First-principles data

DFT-PBEsol gives the NbOI2-type TaOBrI monolayer with Br-bridged metal dimers (Br and I alternating on the bridges) (in a form with the metals paired across the other halogen, from a polar start, on its own relaxed lattice) (remark: not checked against measurements; it has no polar well) an E_rel (reference: polar structure) of 48.49 meV per 8-atom cell.